DFT results

At the r²SCAN+rVV10 with HSE06 band edges level, the triclinic HZO(110) [baddeleyite (110)]/GaO2H(100) interface shows a band offset VBM(film) − VBM(substrate) of 0.93 eV and a band offset CBM(film) − CBM(substrate) of 0.78 eV. At the r²SCAN+rVV10 with HSE06 band edges level, the tin dioxide (110)/Ga2AsP(100) [zincblende (110)] interface shows a band offset VBM(film) − VBM(substrate) of -2.74 eV and a band offset CBM(film) − CBM(substrate) of -1.65 eV. According to r²SCAN+rVV10, F-43m AlSb(111)B on F-43m InP(111)A, fit 3 (remark: not checked against measurements) has a band offset VBM(film) − VBM(substrate) of 0.80 eV and a band offset CBM(film) − CBM(substrate) of 1.01 eV. At the r²SCAN+rVV10 with HSE06 band edges level, the monoclinic bismuth vanadate (010)/ferroelectric orthorhombic hafnium oxide (100) interface shows a band offset VBM(film) − VBM(substrate) of 0.67 eV and a band offset CBM(film) − CBM(substrate) of -2.23 eV. At the r²SCAN+rVV10 with HSE06 band edges level, the Ge4As2Te7(0001)/SnSb2Te4(0001) interface shows a band offset VBM(film) − VBM(substrate) of 0.20 eV. At the r²SCAN+rVV10 with HSE06 band edges level, F-43m AlP(110) on Fddd SrN6(001) shows a band offset VBM(film) − VBM(substrate) of 2.28 eV and a band offset CBM(film) − CBM(substrate) of -0.37 eV. At the r²SCAN+rVV10 with HSE06 band edges level, the copper gallium telluride (110)/copper aluminum ditelluride (110) interface shows a band offset VBM(film) − VBM(substrate) of 0.30 eV. At the r²SCAN+rVV10 with HSE06 band edges level, the cadmium telluride (100)/rubidium chloride (100) interface shows a band offset VBM(film) − VBM(substrate) of 2.67 eV and a band offset CBM(film) − CBM(substrate) of -2.33 eV.